[RuO2(OH)(H2O)2]⁺ in aqueous solution, singlet trigonal-bipyramidal complex | B3LYP-D4/C-PCM with 12 explicit outer waters (remark: a closed shell was kept, though an open one is lower) | average Ru–O distance to the oxo ligands: 1.677 Å | Ru–O(H) bond length (avg.): 1.876 Å | mean Ru–O(water) bond distance: 2.071 Å | ⟨n_HB⟩ donated to outer-shell waters: 5 | ⟨n_HB⟩ accepted from outer-shell waters: 1.5